Calculated properties

formula; case; theory; remark; electron-impact ionization rate coefficient (Maxwellian electrons, kT = 2 eV) [m³/s]; electron-impact ionization rate coefficient (Maxwellian electrons, kT = 3 eV) [m³/s]; electron-impact ionization rate coefficient (Maxwellian electrons, kT = 5 eV) [m³/s]; electron-impact ionization rate coefficient (Maxwellian electrons, kT = 10 eV) [m³/s]
gaseous Ta(GeH3)Cl4; name: tetrachloro(germyl)tantalum; binary-encounter-Bethe (BEB) theory on G0W0 levels//ωB97X-D3(BJ); not checked against measurements; 5.1e-16; 4.7e-15; 3.2e-14; 1.7e-13
gaseous RhOBr2; name: dibromooxorhodium; binary-encounter-Bethe (BEB) theory on G0W0 levels//ωB97X-D3(BJ); not checked against measurements; 3.9e-16; 3.4e-15; 2.2e-14; 1.1e-13